Calculated properties

1. AlCaMgZn2 in I-4m2: r2SCAN perceptual lightness L* 85, CIELAB red-green coordinate a* -5, b* 7, CIE 1976 a,b chroma 8